MACE-MPA-0 (machine-learned potential) run on AgCo [#164] finished: B0 = 123 GPa